Simulation summary

* rutile SnO2, Zn substituting for Sn neighboring a H interstitial defect, charge 0, spin 1/2, about C1 symmetry, nucleus: Sn with 6 O at 2.01 to 2.07 Å, 4.72 Å from the atom with the most spin: DD-PBE0 on HSE06 geometries (remark: the isotropic part lacks core polarization) isotropic ¹¹⁹Sn hyperfine coupling a 13.1 MHz, axial ¹¹⁹Sn hyperfine coupling b (A∥ = a + 2b) 0.32 MHz